Within HSE06 on r²SCAN geometries, interstitial La in amorphous MgSiO3 (in charge state +3, mean value across supercells) (remark: not checked against measurements; a learned potential made the glass; a lower path may be missing) is found to have a barrier to diffuse 10 Å from its lowest-energy site of 3.80 eV.
an extra Ge atom in hydrogenated amorphous silicon, with 10% H (charge 0, mean over cells) was studied in r²SCAN+rVV10 on r²SCAN geometries (remark: not checked against measurements; a learned potential made the glass; a saddle is unconfirmed; an electronic state is unsure; may be too low, as a lower state was found), where its barrier to diffuse 10 Å from its lowest-energy site equals 2.46 eV.
Within DD-PBE0 on r²SCAN geometries, interstitial K in amorphous Ta3N5 (in charge state +1, mean value across supercells) (remark: not checked against measurements; a learned potential made the glass; a lower path may be missing; the glass settles at the lowest site, which raises the barrier) is found to have a barrier to diffuse 10 Å from its lowest-energy site of 5.74 eV.
interstitial Sr in amorphous Ta2O5 (in charge state +2, mean value across supercells) was studied in r2SCAN (remark: not checked against measurements; a learned potential made the glass; a lower path may be missing), where its barrier to diffuse 10 Å from its lowest-energy site equals 3.04 eV.
interstitial K in amorphous Sc2O3 (in charge state +1, mean value across supercells) was studied in PBEsol on r²SCAN geometries (remark: not checked against measurements; a learned potential made the glass; a lower path may be missing), where its barrier to diffuse 10 Å from its lowest-energy site equals 3.27 eV.
Within r2SCAN, an extra Ir atom in amorphous SrTiO3 (charge 0, mean over cells) (remark: not checked against measurements; a learned potential made the glass) is found to have a barrier to diffuse 10 Å from its lowest-energy site of 1.88 eV.
an extra Y atom in hydrogenated amorphous carbon (a-C:H) with 36% H (charge +1, mean over cells) was studied in HSE06 on r²SCAN geometries (remark: not checked against measurements; the glass is a bond-switching model; may be too low, as a lower state was found; a lower path may be missing), where its barrier to diffuse 10 Å from its lowest-energy site equals 2.82 eV.
Within PBEsol on r²SCAN geometries, an extra Ni atom in porous organosilicate glass (SiCOH) with two methyl groups to three Si (in charge state 0, mean value across supercells) (remark: not checked against measurements; the glass is a bond-switching model; a saddle is unconfirmed) is found to have a barrier to diffuse 10 Å from its lowest-energy site of 1.40 eV.
interstitial W in amorphous Si3N4 (in charge state +1, mean value across supercells) was studied in r²SCAN+rVV10 on r²SCAN geometries (remark: not checked against measurements; a learned potential made the glass; charge or spin leaves the guest in some cells; an electronic state is unsure; a saddle is unconfirmed; the guest binds to a flaw of the glass in some cells; the glass settles at the lowest site, which raises the barrier), where its barrier to diffuse 10 Å from its lowest-energy site equals 5.04 eV.
Within r2SCAN, an extra Co atom in amorphous SiO2 of ordinary density, built by bond switching (charge +1, mean over cells) (remark: not checked against measurements; the glass is a bond-switching model) is found to have a barrier to diffuse 10 Å from its lowest-energy site of 0.81 eV.
interstitial Ni in amorphous Si4O5N2 (in charge state +1, mean value across supercells) was studied in r2SCAN (remark: not checked against measurements; a learned potential made the glass), where its barrier to diffuse 10 Å from its lowest-energy site equals 1.84 eV.
Within PBEsol on r²SCAN geometries, an extra Co atom in borophosphosilicate glass with three B and two P to 14 Si (charge 0, mean over cells) (remark: not checked against measurements; the glass is a bond-switching model) is found to have a barrier to diffuse 10 Å from its lowest-energy site of 1.96 eV.